Simulation summary

At the r2SCAN+rVV10 level, the antipolar Pbca phase of Hf₀.₅Zr₀.₅O₂ with Er substituted on 6.25% of the cation sites and 1.56% of the O sites vacant for charge compensation (clamped to the polar phase's (111) plane at 0% biaxial strain, in its own lowest orientation, one quasi-random Hf15Zr15Er2O63 cell) shows an effective coordination number of Er of 6.4, a mean bond distance of Er to its bonded neighbours of 2.247 Å, an effective coordination number of Hf of 6.8, a mean bond distance of Hf to its bonded neighbours of 2.134 Å, an effective coordination number of Zr of 6.7 and a mean bond distance of Zr to its bonded neighbours of 2.147 Å.